Simulation summary

At the r2SCAN+U level, KCrV2O7 [P2/c] (remark: the magnetic order is undecided) shows a largest atomic magnetic moment of 2.38 μB, a μ_0M_s of 0.26 T and an energy gain of the FM state over the most stable alternative spin configuration of 0.0 meV per magnetic atom.

At the PBEsol level, Ta16AlBa7O48 [#1] (remark: the magnetic order is undecided) shows a largest atomic magnetic moment of 0.16 μB and a μ_0M_s of 0.01 T.

According to r2SCAN+rVV10, RuIn36Te18Se17 [#156] (remark: the magnetic order is undecided) has a largest atomic magnetic moment of 0.76 μB, a μ_0M_s of 0.00 T, a magnitude of the spin polarization at the Fermi level of 12 % and an energy gain of the FM state over the most stable alternative spin configuration of -1 meV per magnetic atom.

At the r2SCAN+rVV10 level, TiTe [#194] shows a largest atomic magnetic moment of 1.27 μB, a μ_0M_s of 0.00 T, a magnitude of the spin polarization at the Fermi level of 0.00 % and an energy gain of the FM state over the most stable alternative spin configuration of -91 meV per magnetic atom.

According to HSE06, Ti7InLa24O48 [#1] (remark: the magnetic order is undecided) has a largest atomic magnetic moment of 0.59 μB, a μ_0M_s of 0.01 T and an energy gain of the FM state over the most stable alternative spin configuration of -36 meV per magnetic atom.

According to r2SCAN, WCd16Hg15O16Se16 [#1] (remark: the magnetic order is undecided) has a largest atomic magnetic moment of 0.56 μB, a μ_0M_s of 0.02 T and a magnitude of the spin polarization at the Fermi level of 14 %.

At the r2SCAN+U level, MnTi2O6 [P42/mnm] shows a largest atomic magnetic moment of 2.59 μB, a μ_0M_s of 0.00 T and an energy gain of the FM state over the most stable alternative spin configuration of -3 meV per magnetic atom.

At the HSE06 level, CrV2O5 [C2/c] shows a largest atomic magnetic moment of 2.41 μB, a μ_0M_s of 0.00 T and an energy gain of the FM state over the most stable alternative spin configuration of -5 meV per magnetic atom.

According to r2SCAN, Ti4C3Bi [#166] (remark: the magnetic order is undecided) has a largest atomic magnetic moment of 0.23 μB, a μ_0M_s of 0.09 T, a magnitude of the spin polarization at the Fermi level of 33 % and an energy gain of the FM state over the most stable alternative spin configuration of -1 meV per magnetic atom.

According to r2SCAN, Zr3CoBa2F20 [#1] (remark: the magnetic order is undecided) has a largest atomic magnetic moment of 3.26 μB, a μ_0M_s of 0.15 T and an energy gain of the FM state over the most stable alternative spin configuration of 0.0 meV per magnetic atom.

At the r2SCAN+rVV10 level, Ti2Ge [#139] shows a largest atomic magnetic moment of 0.57 μB, a μ_0M_s of 0.00 T, a magnitude of the spin polarization at the Fermi level of 0.00 % and an energy gain of the FM state over the most stable alternative spin configuration of -10 meV per magnetic atom.

According to r2SCAN+U, VCaSi2O6 [#15] has a largest atomic magnetic moment of 2.23 μB, a μ_0M_s of 0.00 T and an energy gain of the FM state over the most stable alternative spin configuration of -71 meV per magnetic atom.